DFT results

clean Ge(001)-2×1, reaction PH3(g) → PH2* + H* (dissociative adsorption; PH2 goes to the Ga atom and H to the Ge atom) at the two atoms of one dimer (bare Ge and bare Ga), 2.56 nm² cell by r2SCAN+rVV10 → P-Ga distance at the transition state (a bond that the reaction forms) 2.40 Å, H-Ge distance at the transition state (a bond that the reaction forms) 1.83 Å, P-H distance at the transition state (a bond that the reaction breaks) 1.72 Å, lower bound on the transition state's imaginary frequency 867 cm-1
clean GaP(110), reaction PH3(g) → PH2* + H* (dissociative adsorption; PH2 goes to the Ga atom and H to the P atom) at two bonded surface atoms (bare Ga and bare P), 1.25 nm² cell by r2SCAN+rVV10 → P-Ga distance at the transition state (a bond that the reaction forms) 2.37 Å, H-P distance at the transition state (a bond that the reaction forms) 1.69 Å, P-H distance at the transition state (a bond that the reaction breaks) 1.77 Å, lower bound on the transition state's imaginary frequency 942 cm-1